At the r2SCAN+rVV10 level, BaAgTaSe4 [P21/m] shows an E_form of -1.10 eV per atom.